Measurements on TiO2 (P42/mnm) find a highest zone-centre phonon of 826 cm⁻¹ (rutile, Raman-active B2g mode). At the r2SCAN+D3(BJ)-ATM level, rutile TiO2 [P42/mnm] (remark: without LO-TO splitting) shows a highest optical phonon frequency at Γ of 818 cm-1.

According to PBEsol, rhombohedral AlZnPS [R3m] has a formation energy of -0.71 eV per atom.

According to PBEsol, trigonal AlGa₃P₂Sb₂ [P3m1] has a C33 of 142.6 GPa, a C44 of 29.28 GPa, a Poisson's ratio (Hill) of 0.263, a theoretical Vickers hardness (Hv, empirical model) of 5.509 GPa, an isotropic aggregate VP of 4.938 km s⁻¹ and a transverse wave speed cT in a polycrystalline solid of 2.802 km s⁻¹.

At the HISS level, tetragonal Bi₃S₃O₂ [I4/mmm] (uniaxially strained by -1.5% along [100]) shows a theoretical energy gap of 0.91 eV.